LAK predicts that the Mg-Au-Ag compound Mg2AuAg (I-4m2, No. 119) has a volume of 18 Å³/atom.